DFT results

Rb6Li2Ag4BiSb3 in Cm
functional: DFT-PBEsol
remark: doubtful: the cell and its end members may not have kept one structure
energy of mixing from Rb3LiAg2Bi2 and Rb3LiAg2Sb2 in the Pm structure: -0.381 meV/atom

Rh3GeBi2 in Cmc21, (100) face, 5.8 Å film
functional: HISS
calculated band gap: 0.00 eV

ordered In0.25Ga0.75As in Pmm2, aluminum atom occupying an indium lattice site (Al_In), 1 in 4
functional: SG4
calculated widest gap near the Fermi level: 0.330 eV
calculated gap between filled and empty levels: 0.330 eV
experiment: In0.25Ga0.75As (alloy, F-43m): band gap 1.18 eV (film, strained on GaAs, optical measurement)

NaSr3Sb2H in Immm
functional: SevenNet-0 (machine-learned potential)
lowest optical phonon at the zone centre (negative if imaginary): -287.0 cm⁻¹

Ba2FeBiO6 in I4/mmm
functional: DFT (r2SCAN)
remark: not the ground state
density of states within about 0.4 eV of the Fermi level: 0.101 states/eV per atom
spin polarisation near the Fermi level: 44.64 %
largest spin moment on one atom: 2.845 μB

RhCu2 in P-3m1, (0001) face, 12.5 Å film
functional: BLYP
remark: doubtful: it includes the strain energy of another functional's geometry
surface energy: 1.02 J/m²

Hf3Zr2C2N3 in C2/m
functional: SCAN+rVV10
density of states within about 0.4 eV of the Fermi level: 0.215 states/eV per atom

Ir4CoAl5 in P4/mmm, (110) face, 8.4 Å film
functional: HSE12s
remark: doubtful
work function: 4.97 eV

MgZr4Cu in P4/mmm, neutral antisite zirconium on the copper sublattice (Zr_Cu), 24-atom cell, from the pure elements
functional: PET-OMat-S (machine-learned potential)
formation energy: 1.45 eV

Cd4ZnSeTe4 in I-4m2, indium atom occupying a cadmium lattice site (In_Cd) (next to 4 Te), 1 in 20
functional: vdW-DF3-opt2
remark: doubtful: it includes the strain energy of another functional's geometry
substitution energy: 0.73 eV

Y2CuGa in P4/mmm, (110) face, 9.7 Å film
functional: DFT (LDA)
remark: doubtful: it includes the strain energy of another functional's geometry
surface energy: 1.23 J/m²

CsLaTe2 in P63/mmc
functional: hybrid DFT (HSE06)
calculated widest gap near the Fermi level: 2.313 eV
calculated gap between filled and empty levels: 2.313 eV

BaScP in P4/nmm
functional: DFT-PBEsol
volume: 30.4 Å³ per atom

Ti3InN in C2/m, (010) face, 4.1 Å film
functional: r2SCAN+SOC
density of states within about 0.2 eV of the Fermi level: 0.997 states/eV per atom

Cu2SnTe3 in Cm
functional: HSE12s
density of states within about 0.4 eV of the Fermi level: 0.054 states/eV per atom

Sc2Se3 in C2/m, I substituting for Se (site 1 of 2), 1 in 18
functional: DFT (r2SCAN)
remark: doubtful
substitution energy: 0.85 eV